Calculated properties

KBrF2 (P63/mmc) was studied in PET-MAD-S 1.6 (machine-learned potential), where its cell volume per atom equals 24 Å^3/atom.
B3N2P (I-4m2, no. 119) was studied in PET-OMat-S (machine-learned potential), where its formation energy per atom equals -0.5 eV per atom.